- MoWReS$_{5}$Te (space group Cm, No. 8): DFT (LDA) formation energy -0.79 eV/atom
- LaAgSe$_{2}$ (space group P2/m, No. 10): hybrid DFT (HSE06) theoretical smallest direct gap 2.704 eV